We ran r2SCAN meta-GGA on Ta9B8 (space group I-4m2) and found that its elastic shear modulus is 205 GPa and its Young's modulus (Y) is 498 GPa.

We ran r2SCAN meta-GGA on ZnBeSi2N4 (space group Pc) and found that its elastic shear modulus is 150 GPa and its Young's modulus (Y) is 368 GPa.

We ran r2SCAN meta-GGA on W2CuGaAl4 (space group Pmm2) and found that its elastic shear modulus is 113 GPa and its Young's modulus (Y) is 278 GPa.

We ran DFT (PBEsol) on W2Re2CN (space group P-6m2) and found that its elastic shear modulus is 225 GPa and its Young's modulus (Y) is 569 GPa.

We ran r2SCAN meta-GGA on Y3PS3 (space group R3c) and found that its elastic shear modulus is 40.5 GPa and its Young's modulus (Y) is 102 GPa.

We ran r2SCAN meta-GGA on Dy2Ni3P3O (space group P4/nmm) and found that its elastic shear modulus is 65 GPa and its Young's modulus (Y) is 167 GPa.

We ran r2SCAN meta-GGA on Ca4In2O (space group I41/amd) and found that its elastic shear modulus is 38 GPa and its Young's modulus (Y) is 90 GPa.

When LiBa3Nb2O5(BO3)2F (space group Imm2) is calculated with r2SCAN meta-GGA, the elastic shear modulus is 25 GPa and the Young's modulus (Y) is 70 GPa.